{"compound": "GaAuZr6", "space_group": "Pm-3, no. 200", "system": "neutral interstitial He, pure-element reservoirs, 32-atom supercell", "method": "r2SCAN", "formation enthalpy [eV]": 2.39}
{"compound": "Ni3K2S4", "space_group": "Fddd, no. 70", "method": "HSE06", "calculated smallest direct gap [eV]": 2.452}